α-quartz SiO2 (space group P3221), N on O's site next to interstitial Li, charge +1, spin 1/2, about C1 symmetry, nucleus: Li with 3 O at 1.94 to 1.98 Å, 1 N at 2.00 Å and 2 Si at 2.58 Å, part of the defect, 2.0 Å from the atom with the most spin / DD-PBE0 on HSE06 geometries / isotropic ⁷Li hyperfine coupling a -3.79 MHz / axial ⁷Li hyperfine coupling b (A∥ = a + 2b) 2.68 MHz / quadrupole coupling eQVzz/h of ⁷Li -0.09 MHz / net spin on the atom (in its Voronoi cell) 0.002 electrons
wurtzite GaN (space group P63mc), Cd on Ga's site next to interstitial Li, charge +1, spin 1/2, about Cs symmetry, nucleus: Li with 3 N at 1.97 Å, 5 Ga at 2.34 to 2.41 Å and 1 Cd at 2.40 Å, part of the defect, 3.95 Å from the atom with the most spin / HSE06 / isotropic ⁷Li hyperfine coupling a -0.26 MHz / axial ⁷Li hyperfine coupling b (A∥ = a + 2b) 0.27 MHz / quadrupole coupling eQVzz/h of ⁷Li -0.22 MHz / field-gradient asymmetry η 0.15 / net spin on the atom (in its Voronoi cell) 0.000 electrons